When the etch step (*O)SiF3 + CH3F(g) → *OCH3 + SiF4(g) (CH3F breaking the last Si-O back bond; once the site has reacted with 2 HF) on amorphous SiO₂ surface with 4.1 fluorine atoms per square nanometer (at the Si that starts bonded to F at 1.56, F at 1.57, F at 1.57 and O at 1.60 Å, whose 1.60 Å bond breaks, 1.45 nm² cell) is calculated with r2SCAN+rVV10 (remark: one patch of a glass that a learned potential made; one site of one small amorphous model; the surface is metastable, as it has a lower form), the Si-F distance at the transition state (a bond that the reaction forms) is 1.71 Å, the O-C distance at the transition state (a bond that the reaction forms) is 2.25 Å, the scissile F–C bond length in the transition structure is 2.17 Å, the scissile Si–O bond length in the transition structure is 1.70 Å and the transition-state imaginary frequency ν‡ (lower limit) is 426 cm⁻¹.